{"compound": "Rb2Pt3S4", "space_group": "Fmmm", "method": "optB88-vdW", "average electron effective mass [m0]": 0.86}
{"compound": "AlGaN2", "space_group": "P3m1", "system": "superlattice, 2/2 stacking", "method": "DFT (LDA)", "average electron effective mass [m0]": 0.25}